Computed values

α-GaN, Ga monovacancy (V_Ga), charge -2, spin 1/2, about Cs symmetry, nucleus: Ga with 4 N at 1.92 to 1.95 Å, 1.93 Å from the atom with the most spin by DD-PBE0 on HSE06 geometries -> quadrupole coupling eQVzz/h of ⁶⁹Ga -14.3 MHz, net spin on the atom (in its Voronoi cell) -0.002 electrons
β-Ga2O3 [C2/m], Cr on Ga's site, charge +2, spin 1/2, on the Ga site with 4 O at a mean 1.84 Å, about Cs symmetry, nucleus: Ga with 4 O at 1.82 to 1.92 Å, 3.06 Å from the atom with the most spin, mean of 2 alike by r2SCAN on HSE06 geometries -> quadrupole coupling eQVzz/h of ⁶⁹Ga 35.2 MHz, net spin on the atom (in its Voronoi cell) 0.006 electrons
monoclinic ZnGaInO4 [P2/m], interstitial O paired with a Ga antisite on the Zn site (O_i–Ga_Zn), Ga and Zn ordered in rows, charge 0, spin 1/2, about C1 symmetry, nucleus: Ga with 5 O at 1.82 to 2.25 Å, 4.21 Å from the atom with the most spin by HSE06 hybrid DFT (remark: this charge is never the stable one) -> quadrupole coupling eQVzz/h of ⁶⁹Ga 19.7 MHz, field-gradient asymmetry η 0.32, net spin on the atom (in its Voronoi cell) 0.003 electrons, net s spin on the atom (in its PAW sphere) 0.001 electrons, net p spin on the atom (in its PAW sphere) 0.003 electrons, net d spin on the atom (in its PAW sphere) 0.001 electrons